Compound, Space group, Case, Method, Remark, Result
aluminum nitride, P63mc, "(10-10) cleavage through a layer of substitutional Y on Al sites, wurtzite-type, 1 Y per 4 planar primitive cells (1.62 at./nm²), electrically neutral cell, fracture through the 1.79 Å gap between atomic planes, Al and N in the outermost layer of each face", HSE06 on r2SCAN geometries, not checked against measurements; may depend on the slab's thickness, "change in relaxed work of separation per Y atom (bulk-to-surface segregation energy, negative if embrittling) -2.12 eV; relative change in relaxed W_sep vs. the pure crystal -11.8 %; energy per unit cross-sectional area to cleave into two relaxed surfaces 4.12 J m⁻²"
Co, P63/mmc, "cleavage through a sheet of Y on Co sites in the (0001) plane, 4.78 Y per nm² or 1 per 4 primitive cells of the plane, neutral cell, cut between atomic planes 1.98 Å apart", r2SCAN+rVV10 on rescaled PBEsol geometries, the same calculation in PBEsol missed its lab check, "change in relaxed work of separation per Y atom (bulk-to-surface segregation energy, negative if embrittling) -3.32 eV; relative change in relaxed W_sep vs. the pure crystal -49.6 %"